clean (111) surface of copper, F atom (bonded to Nb; F-Nb 1.84 Å) of intact adsorbed NbF5, coverage 1.14 per nm²
functional: r2SCAN on r2SCAN+rVV10 geometries
remark: a charge-transfer final state, so the main line may lie higher
final-state partial charge on F from Bader analysis, including the charge of the core hole: 0.03 e
Bader electron gain ΔN of the adsorbate in response to core ionization (overestimates the transferred charge): 0.86

AlN(10-10), with one OH on each top Al and one H on each top N, F atom (in F5W; bonded to W; one of 5 alike) of the adsorbed product of the step O-H* + WF6 → O-WF5* + HF, coverage 1.08 per nm²
functional: r2SCAN on r2SCAN+rVV10 geometries
remark: the surface is metastable, as it has a lower form; the product may have lower forms
F Bader charge (ground state): -0.62 e
final-state partial charge on F from Bader analysis, including the charge of the core hole: 0.04 e
Bader electron gain ΔN of the adsorbate in response to core ionization (overestimates the transferred charge): 0.17
max–min spread in initial-state F 1s chemical shifts among like atoms: 0.78 eV

clean InP(110), F atom (bonded to P of the surface; one of 2 alike) of reacted NF3 (split into N (on In and P), 2 × F (on P) and F (on In)), coverage 0.68 per nm²
functional: r2SCAN on r2SCAN+rVV10 geometries
remark: other products may be lower
F Bader charge (ground state): -0.84 e
final-state partial charge on F from Bader analysis, including the charge of the core hole: -0.07 e
Bader electron gain ΔN of the adsorbate in response to core ionization (overestimates the transferred charge): 0.18
max–min spread in initial-state F 1s chemical shifts among like atoms: 0.08 eV

distorted cubic TaN(100) without adsorbates, F atom (bonded to C, and to Ta of the surface) of intact adsorbed CHF3, coverage 0.65 per nm²
functional: r2SCAN on r2SCAN+rVV10 geometries
remark: the thin slab distorts; the surface is metastable, as it has a lower form
F Bader charge (ground state): -0.69 e
final-state partial charge on F from Bader analysis, including the charge of the core hole: -0.01 e
Bader electron gain ΔN of the adsorbate in response to core ionization (overestimates the transferred charge): 0.45